Computed values

[r²SCAN] ZnBe2Se3 (P3m1, No. 156): G-modulus = 44 GPa, Young's modulus E = 110 GPa
[r²SCAN+U] Rh2WO6 (P4_2/mnm, No. 136): G-modulus = 92 GPa, Young's modulus E = 246 GPa
[r²SCAN] Sc4Zr3O12 (P-1): G-modulus = 79 GPa, Young's modulus E = 209 GPa
[r²SCAN] Fe7Ga5Al19 (Pm, No. 6): G-modulus = 72 GPa, Young's modulus E = 184 GPa
[r²SCAN] YGa2 (P6/mmm): G-modulus = 63 GPa, Young's modulus E = 151 GPa
[r²SCAN] NiAl3 (Pnma): G-modulus = 74 GPa, Young's modulus E = 185 GPa; vs measured: Young's modulus 138 GPa (single crystal, whisker, along its axis, median)
[r²SCAN+rVV10] CaAgBi (P6_3mc, No. 186): G-modulus = 28 GPa, Young's modulus E = 72 GPa
[r²SCAN] Hf4NH5 (R3m): G-modulus = 58 GPa, Young's modulus E = 158 GPa
[r²SCAN+rVV10] BaPbSn2O6 (R3): G-modulus = 86 GPa, Young's modulus E = 218 GPa
[r²SCAN+rVV10] LiDy4MgHfTaO12 (P-1): G-modulus = 76 GPa, Young's modulus E = 195 GPa
[PBEsol] ScTaCo2Bi2 (I-42d, No. 122): G-modulus = 69 GPa, Young's modulus E = 177 GPa
[PBEsol] Sc2RhN (P4mm, No. 99): G-modulus = 92 GPa, Young's modulus E = 235 GPa
[r²SCAN] Sc2TcAu (Fm-3m, No. 225): G-modulus = 56 GPa, Young's modulus E = 147 GPa
[PBEsol] HfTaCAs (P-6m2): G-modulus = 139 GPa, Young's modulus E = 343 GPa
[r²SCAN] Li2ZrTiPt2Ga2 (R3m): G-modulus = 72 GPa, Young's modulus E = 186 GPa
[PBEsol] Sn5SiO3 (P2_1, No. 4): G-modulus = 22 GPa, Young's modulus E = 53 GPa
[r²SCAN] TlBaAl3O6 (P-43m, No. 215): G-modulus = 33 GPa, Young's modulus E = 73 GPa
[r²SCAN+rVV10] eulytine (Bi4Si3O12): G-modulus = 58 GPa, Young's modulus E = 137 GPa
[r²SCAN+rVV10] WSeS (Cm, No. 8): G-modulus = 37 GPa, Young's modulus E = 92 GPa
[r²SCAN] BaW6Br3Cl11 (R3, No. 146): G-modulus = 4 GPa, Young's modulus E = 10 GPa
[r²SCAN] Tb4HfAl15 (R-3m): G-modulus = 67 GPa, Young's modulus E = 161 GPa
[r²SCAN] TaVIr2Si2 (P-4m2, No. 115): G-modulus = 91 GPa, Young's modulus E = 240 GPa
[r²SCAN+U] Ag2TiO3 (P6_3/mcm, No. 193): G-modulus = 29 GPa, Young's modulus E = 79 GPa
[r²SCAN+U] Mg30FeVO32 (P4/mmm, No. 123): G-modulus = 130 GPa, Young's modulus E = 310 GPa
[r²SCAN+rVV10] InTaS3 (Pnma, No. 62): G-modulus = 21 GPa, Young's modulus E = 51 GPa
[r²SCAN] ScZrN2 (P4_2/mmc, No. 131): G-modulus = 179 GPa, Young's modulus E = 430 GPa
[PBEsol] CuS2 (Pa-3, No. 205): G-modulus = 41 GPa, Young's modulus E = 107 GPa
[r²SCAN+rVV10] Na2TiSe3 (C2/m, No. 12): G-modulus = 27 GPa, Young's modulus E = 67 GPa
[r²SCAN+U] LuTaV2O6 (R3, No. 146): G-modulus = 70 GPa, Young's modulus E = 185 GPa
[r²SCAN] Ni3In2Sn (P6/mmm): G-modulus = 53 GPa, Young's modulus E = 139 GPa
[r²SCAN] TaZn3 (Pm-3m, No. 221): G-modulus = 83 GPa, Young's modulus E = 210 GPa
[r²SCAN+D4] ZrTeSe (P3m1, No. 156): G-modulus = 19 GPa, Young's modulus E = 46 GPa